Computed values

Compound  System  Theory  Remark  log₁₀ of the rate coefficient in cm³ molecule⁻¹ s⁻¹ at 100 °C in the high-pressure limit  log₁₀ of the rate coefficient in cm³ molecule⁻¹ s⁻¹ at 200 °C in the high-pressure limit  log₁₀ of the rate coefficient in cm³ molecule⁻¹ s⁻¹ at 300 °C in the high-pressure limit  log₁₀ of the rate coefficient in cm³ molecule⁻¹ s⁻¹ at 400 °C in the high-pressure limit
gas-phase reaction Si(CH3)2(N(CH3)2)2 + Si(OH)(OSiH3)3 → Si(CH3)2(N(CH3)2)(OSi(OSiH3)3) + HN(CH3)2  second reactant: a molecular model of a lone silanol; surface modeled: silica  transition-state theory with Eckart tunneling on r2SCAN-D4//ωB97X-D3(BJ)  not checked against measurements; part of the path wasn't followed, so the barrier may be higher  -21.9  -21.2  -20.7  -20.3
gas-phase reaction NH3 + Si(OCH3)(OSiH3)3 → Si(OH)(OSiH3)3 + CH3NH2  second reactant: a molecular model of a methoxy group; surface modeled: silica  transition-state theory with Eckart tunneling on r2SCAN-D4//ωB97X-D3(BJ)  not checked against measurements  -51.5  -43.5  -38.3  -34.6